Computed values

Task: estimate the LDA result for a substitutional Co impurity at the Cu site in orthorhombic CuLa2O4 (1-in-4 replacement).
Answer: D(E) averaged from about 0.4 eV below to about 0.4 eV above E_F 0.248 states/eV per atom, total magnetic moment per cell 0.000 μ_B and largest local magnetic moment (spin contribution) 0.000 μ_B

Task: estimate the LDA result for a substitutional Hf impurity at the Ti site (6-fold site) in tetragonal CuTi5Sb2 (space group No. 140) (10% Hf doping).
Answer: D(E) averaged from about 0.4 eV below to about 0.4 eV above E_F 1.207 states/eV per atom

Q: What does HSE06 give for a neutral Ag-on-Au antisite (site 4 of 5) in PdAu12Ag3 (space group P4/mmm) (32-atom cell)?
A: The D(E) averaged from about 0.4 eV below to about 0.4 eV above E_F is 0.250 states/eV per atom.

Q: What does r2SCAN give for monoclinic Cu2PdSc8 (space group No. 12)?
A: The D(E) averaged from about 0.4 eV below to about 0.4 eV above E_F is 0.852 states/eV per atom.

Q: What does r2SCAN give for a neutral Ni monovacancy in orthorhombic NiRh5Ta2 (space group No. 55) (cell size N_atoms = 32)?
A: The D(E) averaged from about 0.4 eV below to about 0.4 eV above E_F is 0.635 states/eV per atom.

Task: estimate the PBEsol result for monoclinic LaBa3S4 (space group No. 13).
Answer: D(E) averaged from about 0.4 eV below to about 0.4 eV above E_F 0.293 states/eV per atom, G_H 30.27 GPa, Hill-averaged Young's modulus 76.79 GPa, Poisson's ratio (Voigt–Reuss–Hill average) 0.269, speed of sound (longitudinal, polycrystalline) 4.466 km/s and isotropic aggregate V_S 2.513 km/s

Task: estimate the r2SCAN result for tetragonal V2ZrGe2 (space group No. 127).
Answer: D(E) averaged from about 0.4 eV below to about 0.4 eV above E_F 0.579 states/eV per atom

Q: What does PBEsol give for a substitutional Sn impurity at the Al site (7-fold site) in rhombohedral Al7Ag2Mg3 (space group No. 166) (1-in-28 replacement) (remark: doubtful)?
A: The D(E) averaged from about 0.4 eV below to about 0.4 eV above E_F is 0.341 states/eV per atom.

Q: What does SG4 give for a neutral Si vacancy (next to 4 Ni and 6 Si) in TiNiSi4 (space group C2/m) (36-atom cell)?
A: The D(E) averaged from about 0.4 eV below to about 0.4 eV above E_F is 0.360 states/eV per atom.

Task: estimate the HSEsol result for Bi substituting for Sn (site 2 of 3) in CaNb6Sn6 (space group P6/mmm) (1 in 18).
Answer: D(E) averaged from about 0.4 eV below to about 0.4 eV above E_F 0.326 states/eV per atom

Q: What does PBEsol give for a substitutional Zn impurity at the Al site (site 1 of 5) in tetragonal Al7AuSr2 (space group No. 99) (1-in-28 replacement)?
A: The D(E) averaged from about 0.4 eV below to about 0.4 eV above E_F is 0.308 states/eV per atom.

Task: estimate the r2SCAN-L result for a substitutional Sb impurity at the As site (site 3 of 3) in orthorhombic CuAu3Ba2As4 (space group No. 21) (1-in-12 replacement).
Answer: D(E) averaged from about 0.4 eV below to about 0.4 eV above E_F 0.362 states/eV per atom

Q: What does r2SCAN give for a neutral C interstitial in YNi2Ga (space group P63/mmc) (32-atom cell)?
A: The D(E) averaged from about 0.4 eV below to about 0.4 eV above E_F is 0.580 states/eV per atom.

Q: What does PBEsol give for a neutral O monovacancy (next to 4 Eu) in Sn2Eu2O7 pyrochlore (cell size N_atoms = 44)?
A: The D(E) averaged from about 0.4 eV below to about 0.4 eV above E_F is 0.974 states/eV per atom, the degree of spin polarisation around E_F is 100 %, the total magnetic moment per cell is 50 μ_B and the largest local magnetic moment (spin contribution) is 6.188 μ_B.

Q: What does PBEsol give for a substitutional Pd impurity at the Fe site in L12 AlFe3 (8.33% Pd doping)?
A: The D(E) averaged from about 0.4 eV below to about 0.4 eV above E_F is 0.745 states/eV per atom, the degree of spin polarisation around E_F is -33.60 %, the total magnetic moment per cell is 25.18 μ_B and the largest local magnetic moment (spin contribution) is 2.340 μ_B.

Task: estimate the r2SCAN result for a neutral Sr monovacancy in tetragonal Ga4InAg3Sr2 (space group No. 115) (cell size N_atoms = 30).
Answer: D(E) averaged from about 0.4 eV below to about 0.4 eV above E_F 0.462 states/eV per atom

Q: What does optB88-vdW give for trigonal Ni5Co3Ru2 (space group No. 156)?
A: The D(E) averaged from about 0.4 eV below to about 0.4 eV above E_F is 1.318 states/eV per atom, the degree of spin polarisation around E_F is -37.43 % and the largest local magnetic moment (spin contribution) is 1.694 μ_B.

Q: What does PBEsol give for cubic CuTi3 (space group No. 223)?
A: The D(E) averaged from about 0.4 eV below to about 0.4 eV above E_F is 1.209 states/eV per atom.

Q: What does rMS-RPBEl give for orthorhombic Al2Mn3B2 (space group No. 65)?
A: The D(E) averaged from about 0.4 eV below to about 0.4 eV above E_F is 0.457 states/eV per atom, the degree of spin polarisation around E_F is -23.16 % and the largest local magnetic moment (spin contribution) is 1.747 μ_B.

Q: What does r2SCAN give for a neutral Si monovacancy (site 1 of 8) in monoclinic SnSi8C (space group No. 8) (cell size N_atoms = 30)?
A: The D(E) averaged from about 0.4 eV below to about 0.4 eV above E_F is 0.284 states/eV per atom.

Task: estimate the HSE06 result for Se substituting for Te (4-fold site) in Sc3Te4 (space group P-1) (1 in 20).
Answer: D(E) averaged from about 0.4 eV below to about 0.4 eV above E_F 0.368 states/eV per atom

Q: What does HSEsol give for a substitutional Os impurity at the Fe site in skutterudite Fe4BaSb12 (1-in-8 replacement)?
A: The D(E) averaged from about 0.4 eV below to about 0.4 eV above E_F is 0.225 states/eV per atom, the degree of spin polarisation around E_F is -38.00 %, the total magnetic moment per cell is 4.165 μ_B and the largest local magnetic moment (spin contribution) is 1.544 μ_B.

Task: estimate the r2SCAN result for 1T-HfTe2.
Answer: D(E) averaged from about 0.4 eV below to about 0.4 eV above E_F 0.195 states/eV per atom

Q: What does MVS give for a substitutional Ag impurity at the Cu site in tetragonal AlCuPt2 (space group No. 123) (1-in-8 replacement)?
A: The D(E) averaged from about 0.4 eV below to about 0.4 eV above E_F is 0.214 states/eV per atom.